Calculated properties

Compound & Symmetry & Functional & Remark & Mixing energy relative to K$_4$Br$_3$Cl and K$_4$I$_3$Cl in the Im$\bar{3}$m structure [meV/atom] \\
\hline
ordered KI$_{0.5}$Br$_{0.25}$Cl$_{0.25}$ & I4/mmm, no. 139 & DFT-PBEsol & doubtful: the cell and its end members may not have kept one structure & 10.03 \\